Computed values

LDA run on ZnCl2 in R-3m, no. 166 finished: lowest optical phonon at the zone centre (negative if imaginary) = 144.7 cm⁻¹
PBEsol run on CrTiHfN3 in I4mm, no. 107 finished: formation energy = -1.49 eV per atom
HSE06@PBE run on SrHfO3 in Cmcm, no. 63, +1% uniaxial strain along [100] finished: calculated band gap = 5.74 eV [observed: unstrained SrHfO3 (cubic perovskite, Pm-3m): band gap 6.1 eV]
PBE run on NaInGeS4 in P63, no. 173, at 4 GPa finished: volume = 26.4 Å³ per atom
PBE+rVV10L run on Ag2Cu2PF in P4mm, no. 99, at 10 GPa finished: density of states within about 0.2 eV of the Fermi level = 0.231 states/eV per atom
r2SCAN run on CrPS4 in C2/m, no. 12, spins alternating (110) planes (remark: doubtful: it includes the strain energy of another functional's geometry) finished: energy relative to the ferromagnetic start = 34.13 meV per Cr atom
r2SCAN+D4 run on Bi4Sb2Te9 in C2/m, no. 12, -4.5% uniaxial strain along [010], other dimensions held finished: calculated band gap = 0.00 eV
PBE run on Al3AsSb2 in Imm2, no. 44, -1% biaxial strain in the (001) plane finished: lowest optical phonon at the zone centre (negative if imaginary) = 64.34 cm⁻¹
PBE run on Cs2PbSnCl6 in P4/mmm, +0.75% shear strain between [110] and [001] finished: calculated band gap = 1.45 eV
HSE06 run on K2Te3 in Pnma, +0.75% biaxial strain in the (001) plane (remark: doubtful: the k-points may have missed a band edge, or a crossing of bands) finished: calculated smallest direct gap = 1.587 eV
r2SCAN+D3(BJ) run on TiSn2SSe5 in P3m1, no. 156 (remark: doubtful: the gap is so narrow that the bands may be inverted) finished: hole mass (harmonic mean over directions) = 0.183 m_e
LDA run on HfTa3Si4 in Pmma, no. 51, at 3 GPa finished: lattice constant a = 3.537 Å, lattice constant b = 7.503 Å, lattice constant c = 9.251 Å, density = 11.28 g/cm³, mean distance to the nearest neighbour = 2.573 Å, shortest distance from Hf to its first shell of neighbours = 2.614 Å
HSE06 run on ordered Ti0.5Zr0.5SSe in P3m1, no. 156 (remark: doubtful: the step to a band edge, which was taken from another method's bands, may not hold here) finished: calculated smallest direct gap = 0.817 eV
PBEsol run on Mn2NiCuSb2 in R3m, no. 160, +1.6% uniaxial strain along [0001] finished: density of states within about 0.2 eV of the Fermi level = 0.389 states/eV per atom, spin polarisation near the Fermi level = -3.42 %, largest spin moment on one atom = 3.865 μB, energy relative to the unstrained cell = 1.637 meV/atom, uniaxial stress, positive in tension = 2.053 GPa
PBE run on ordered InP0.5Sb0.5 in C222, no. 21 finished: density = 6.442 g/cm³, mean distance to the nearest neighbour = 2.805 Å, lattice constant a = 3.238 Å, lattice constant b = 7.732 Å, lattice constant c = 7.874 Å, mean distance from the P site to its 6 nearest neighbours = 2.900 Å
PBEsol run on ordered Ge0.2Si0.8C in Cm, no. 8 finished: calculated band gap = 1.31 eV
MACE-MPA-0 (machine-learned potential) run on RuCo3 in Pm-3m, no. 221 finished: volume = 11.7 Å³ per atom
PBEsol run on Ta3CN2 in Imm2, no. 44, Imm2 order with 33% unlike pairs finished: volume = 10.8 Å³ per atom
PBE+D3(BJ) run on TiSnS4 in P-3m1, no. 164, at 3 GPa finished: change in volume = -6.398 %
r2SCAN+rVV10 run on In2NBr in P-6m2 finished: volume = 25.9 Å³ per atom
SCAN run on Ge4NBr4Cl, freestanding sheet (remark: doubtful) finished: electron affinity = 3.49 eV
PBE+U run on BaNi2B2O7 in Cmcm finished: net magnetic moment = 0.00 μB per atom
PBEsol run on MnFePt6 in P4/mmm, +1% biaxial strain in the (100) plane finished: net magnetic moment = 1.08 μB per atom
PBE+D3(BJ) run on BiSbSe2Te, sheet, +4% uniaxial strain along a shortest lattice vector, other dimensions held finished: ionization potential = 5.65 eV